First-principles data

formula  system  theory  remark  result
Al(Me-amd)I2(ads) → AlI₂(ads) + Me-amd(ads) on Al₃Sc(111) (Al/Sc-terminated)  Me-amd: N,N'-dimethylacetamidinate  rev-vdW-DF2  this method missed its lab check; DFT didn't follow the whole path  energy of the activated complex relative to the reactant in the gas phase -1.20 eV
a-InGaZnO₄ (cooling rate 270 K/ps)  O atom (bonded to 2 In and 1 Ga; 3.73 Å from the defect) at interstitial H (charge +1; as a hydroxyl; nearest metals In at 2.5 Å, Zn at 2.5 Å, Zn at 2.7 Å, Zn at 2.7 Å and In at 2.7 Å)  r2SCAN meta-GGA  not checked against measurements; a learned potential made the glass; without the cell's charged background, about 0.2 eV higher per unit of positive charge; with the core hole its sign may differ  O 1s binding energy shift in the initial-state approximation, relative to the O mean in the pristine film 0.20 eV; defect-induced initial-state shift in the O 1s binding energy of the same atom 0.09 eV